Simulation summary

1. Y2PTe in R3m, point defect S_{P}, x_S = 14.3%: r²SCAN lattice constant a 4.074 Å, lattice constant c 21.66 Å, mean distance from the doped site to its 6 nearest neighbours 2.813 Å, change in volume per atom -0.539 %
2. Ga4AlN3As2 in P1: r²SCAN mean electron mass 0.12 electron masses
3. Sn4Ge4Se5Te3 in Pm, 2D form, 2L: r2SCAN+rVV10 (remark: doubtful: the cells may differ in a second way, such as a distortion that only some of them made, so their differences needn't come from the stated change) hole mass (harmonic mean over directions) 0.212 m_e
4. ZrSc2Ba3O9 in P-3m1: DFT-LDA density of states within about 0.4 eV of the Fermi level 0.791 states/eV per atom
5. V2Zr4C3N3 in P3m1, neutral point defect v_{C} (site 2 of 3), calculated in a cell of 36 atoms: DFT-LDA density of states within about 0.4 eV of the Fermi level 0.563 states/eV per atom, net spin moment of the cell 0.000 μB, largest spin moment on one atom 0.000 μB
6. Y3CuGa2Al3 in P-62m, (10-10) surface, 17.9 Å film: HSE (remark: doubtful: it includes the strain energy of another functional's geometry) surface energy 1.34 J/m²
7. InAlTe3 in Cc: N12-SX mean electron mass 0.26 electron masses
8. CsSrSbBr6 in P312, (11-20) surface, 11.4 Å film: vdW-DF2 (remark: doubtful: the cells may differ in a second way, such as a distortion that only some of them made, so their differences needn't come from the stated change) ionization potential 6.60 eV
9. MoW3Se4Te4 in P-6m2, neutral point defect V_{Se} (next to 3 Mo), calculated in a cell of 48 atoms: r2SCAN+rVV10 (remark: doubtful) net spin moment of the cell 0.117 μB, largest spin moment on one atom 0.029 μB
10. ZrAgKF6 in P312: HSE lattice constant a 6.112 Å, lattice constant c 5.361 Å
11. PbS (lead(II) sulfide) in P6_3/mmc, (11-20) surface, t_film = 8.1 Å: HSE ionization potential 4.83 eV [expt.: PbS (Fm-3m): ionisation energy 5 eV (photoemission threshold)]
12. NbAuAl in I4mm, (100) surface, 8.9 Å film: PET-MAD-S 1.6 (machine-learned potential) surface energy 1.89 J/m²
13. Be2SSe in I-42d, point defect Sb_{S}, 1 out of 8: DFT-LDA (remark: doubtful) net spin moment of the cell 0.333 μB, largest spin moment on one atom 0.079 μB
14. RhNb3(110) in Fm-3m, t_film = 6.8 Å: PET-MAD-S 1.6 (machine-learned potential) surface energy 2.43 J/m²
15. Cu8AgPt3(001) in C2/m, t_film = 19.2 Å: r2SCAN+rVV10 density of states within about 0.2 eV of the Fermi level 0.332 states/eV per atom
16. RhTi2 in I4/mmm: r2SCAN+D3(BJ)-ATM density of states within about 0.2 eV of the Fermi level 0.425 states/eV per atom, mean Fermi velocity 4.379 10⁵ m/s
17. Ni2PtCo in P4/mmm: GGA-PBEsol elastic constant C13 191.0 GPa, elastic constant C33 332.1 GPa, elastic constant C44 153.2 GPa, largest spin moment on one atom 1.825 μB, Poisson's ratio (Hill average) 0.295
18. SnIn3Sc12 in P4/mmm, point defect Ga_{In} (site 1 of 2), 1 out of 6: GGA-PBEsol (remark: doubtful: the average over energy may be far from the value at the Fermi level itself, and can even change the other way) density of states within about 0.4 eV of the Fermi level 1.448 states/eV per atom
19. HgMgI2(11-20) in R-3m, t_film = 6.1 Å: HSE surface energy 0.11 J/m²
20. CoCu2Al2 in I4mm: MACE-MPA-0 (machine-learned potential) elastic constant C44 99.38 GPa, Poisson's ratio (Hill average) 0.344
21. CoCrTi2 in Fm-3m, neutral point defect Ti_{Co}, calculated in a cell of 32 atoms: BEEF-vdW net spin moment of the cell 0.008 μB, largest spin moment on one atom 0.001 μB
22. Ga2InB2As5 in R3m, point defect Si_{B} (site 2 of 2), 1 out of 8: GGA-PBEsol (remark: doubtful) substitution energy -0.62 eV
23. Ga5Cu6Hf3 in C2/m, neutral point defect V_{Hf} (17-fold site), calculated in a cell of 28 atoms: GGA-PBEsol density of states within about 0.4 eV of the Fermi level 0.450 states/eV per atom
24. Ge2SnF8, 2D form: vdW-DF2 electron affinity 3.95 eV
25. ScRu2Ge2 in I4/mmm, Ga substituting for Ge, 25% Ga: vdW-DF-cx density of states within about 0.4 eV of the Fermi level 0.655 states/eV per atom
26. Zn3HgS4 in Pmn2_1, point defect Bi_{S} (site 2 of 3), 1 out of 16: DFT-LDA net spin moment of the cell 0.919 μB, largest spin moment on one atom 0.364 μB
27. Bi2FeF8(110) in C2/m, t_film = 11.5 Å: HISS electron affinity 2.32 eV
28. BaSiF6 (barium fluorosilicate) in R-3m, (11-20) surface, t_film = 14.4 Å: DFT-LDA electron affinity 1.59 eV
29. Cu2SiSeTe2 in Cmc2_1: GGA-PBEsol (remark: doubtful: the gap is so narrow that the bands may be inverted) mean electron mass 0.39 electron masses
30. Ti5ZrC6 in C2/m: r2SCAN+D3(BJ) density of states within about 0.4 eV of the Fermi level 0.139 states/eV per atom
31. K4HClBr2 in P2/m, point defect O_{Cl}, 1 out of 4: HSE (remark: doubtful: differences from other cells or methods may come from unequal k-meshes, smearings or other settings) largest spin moment on one atom 0.970 μB
32. orthorhombic CoLa2O4: GGA-PBEsol density of states within about 0.4 eV of the Fermi level 0.334 states/eV per atom, spin polarisation near the Fermi level -60.28 %, largest spin moment on one atom 1.390 μB [expt.: ordered moment 2.9 μB (for Co)]